Computed values

- diffusion of the Si self-interstitial along the (211) twin boundary in C11b MoSi2: r2SCAN (remark: not checked against measurements) migration barrier in the easiest direction minus the bulk's, plus the segregation energy -2.82 eV
- diffusion of the Mo self-interstitial along the coincidence interface of tetragonal MoSi2(110) with bcc Ta(110), 3:7 surface unit cells, twist angle 24.7°, in-plane strain in Ta of 1.4% and -3.1%: PBEsol (remark: the same calculation in r2SCAN missed its lab check; an idealized interface; metastable, as the host can rebuild around the defect; the defect's lowest form includes an antisite, and might come apart; may depend on the cell's width) migration barrier in the easiest direction minus the bulk's, plus the segregation energy -3.45 eV